r2SCAN gives the (0001) TbGa₃ surface (P6₃/mmc, #194) a surface energy σ of 1.19 J/m^2.

r2SCAN predicts that the (111) Nowotny–Juza lithium zinc phosphide surface (remark: may be polar) has a surface energy σ of 0.72 J/m^2.

r²SCAN+rVV10 gives the (210) ZnIn₆As₄Se₄ surface (F4̄3m, #216) (remark: may be polar) a surface energy σ of 0.83 J/m^2.

r2SCAN predicts that the (001) surface of HBO2 (P21) has a surface energy σ of 0.32 J/m^2.

r2SCAN gives the (130) surface of Tl2ZnTe2 (Ibam) a surface energy σ of 0.16 J/m^2.

r2SCAN predicts that the (100) Fe₃Ni surface (P4/mmm, #123) has a surface energy σ of 2.37 J/m^2.

r2SCAN predicts that the (110) Mg₄P₆N₁₂Te surface (I4̄3m, #217) has a surface energy σ of 1.86 J/m^2.

r2SCAN gives the (010) NaMgCl₃ surface (Pnma, #62) (alternative termination) a surface energy σ of 0.38 J/m^2.

r²SCAN+rVV10 gives the (101) InSb₃Te₆ surface (P2₁/m, #11) a surface energy σ of 0.27 J/m^2.

r²SCAN+rVV10 predicts that the (112) Ta₄WAs₅ surface (I4₁, #80) has a surface energy σ of 2.14 J/m^2.

r2SCAN gives the (001) surface of Ge13Se3 (Pmma) a surface energy σ of 0.27 J/m^2.

r2SCAN predicts that the (211) surface of HoB12 (Fm-3m) has a surface energy σ of 3.01 J/m^2.